DFT results

Compound; Symmetry; Case; Theory; Remark; Result
tetragonal TiCo3; I4/mmm; (100) slab, 3.6-Å-thick slab; TASK; doubtful; "DOS near EF (about ±0.2 eV) 0.936 states/eV per atom; spin polarization near EF -53.91 %; maximum local spin moment 1.763 Bohr magnetons"
monoclinic Ga3AlN3As; Cm; Cd_Al (site 1 of 2), substituted fraction x = 1/4; DFT (LDA); -; DOS near EF (about ±0.4 eV) 0.052 states/eV per atom